InGa4AlN6 in P3m1 / GW (G0W0@PBE) / calculated smallest direct gap 2.021 eV